Calculated properties

crystal	system	method	remark	log10 of the forward rate constant in s⁻¹ (200 °C)	log10 of the forward rate constant in s⁻¹ (300 °C)	log10 of the forward rate constant in s⁻¹ (400 °C)	log10 of the backward rate constant in s⁻¹ (300 °C, per site at unit coverages)
the reaction chain-C6* → CCCCC* + C* on Rh(111)	chain-C6: a chain of bare carbon atoms	harmonic transition-state theory on optB88-vdW//rev-vdW-DF2	the same calculation in rev-vdW-DF2 missed its lab check on barriers	-1.5	0.9	2.5	0.5